Within r2SCAN+D3(BJ), V_Sn× in monoclinic SnMg2GeN4 (Pc) (calculated in a cell of 32 atoms) is found to have a net spin moment of the cell of 4 μB and a largest spin moment on one atom of 0.585 μB.
Within PBEsol, V_P× (site 1 of 2) in monoclinic Sr4P2ClBr (P2/m) (calculated in a cell of 32 atoms) (remark: doubtful) is found to have a net spin moment of the cell of 0.266 μB and a largest spin moment on one atom of 0.007 μB.
Hg_S× (site 1 of 4) in rhombohedral HgCd6S4Se3 (R3m) (calculated in a cell of 42 atoms) was studied in HSE06 (remark: doubtful), where its net spin moment of the cell equals 0.000 μB.
Within HSE12, Bi_Ca in orthorhombic VCaO3 (1-in-8 replacement) (remark: doubtful: the cells may be in different spin or electronic states, so their differences needn't come from the stated change) is found to have a net spin moment of the cell of 9 μB.
Within HSE06, H substituting for O (next to 1 Ti) in Ruddlesden-Popper Sr2TiO4 (I4/mmm) (1 in 20) (remark: doubtful) is found to have a net spin moment of the cell of 0.500 μB and a largest spin moment on one atom of 0.103 μB.
Within PBEsol, Sb_Se (2-fold site) in orthorhombic PbSe3 (Pnma) (1-in-24 replacement) is found to have a net spin moment of the cell of 0.920 μB and a largest spin moment on one atom of 0.159 μB.
Bi_Se (site 1 of 6) in triclinic Cd2MgSe3 (P1) (1-in-12 replacement) was studied in GAM (remark: doubtful: the moment doesn't fit the electron count, so bands are partly filled on this k-mesh), where its net spin moment of the cell equals 0.776 μB and its largest spin moment on one atom equals 0.244 μB.
Cd_Li (7-fold site) in trigonal CeLi3Sb2 (P-3m1) (1-in-27 replacement) was studied in r2SCAN+SOC (remark: doubtful: the moment doesn't fit the electron count, so bands are partly filled on this k-mesh), where its net spin moment of the cell equals 8.947 μB, its largest spin moment on one atom equals 0.995 μB and its largest orbital moment on one atom, in size equals 0.207 μB.
Within PBEsol, V_Sn× in monoclinic SnCdGeO5 (C2/c) (calculated in a cell of 32 atoms) is found to have a net spin moment of the cell of 4 μB and a largest spin moment on one atom of 0.776 μB.
Within AM05, Li_i× in rhombohedral LaOH (R-3m) (calculated in a cell of 24 atoms) is found to have a net spin moment of the cell of 1 μB and a largest spin moment on one atom of 0.027 μB.
Within r2SCAN, V_N× (site 2 of 5) in orthorhombic Al7GaN8 (Fmm2) (calculated in a cell of 64 atoms) is found to have a net spin moment of the cell of 1 μB and a largest spin moment on one atom of 0.087 μB.
Within r2SCAN, V_Cu× in monoclinic CuKH2 (C2/m) (calculated in a cell of 32 atoms) (remark: doubtful) is found to have a net spin moment of the cell of 0.324 μB and a largest spin moment on one atom of 0.075 μB.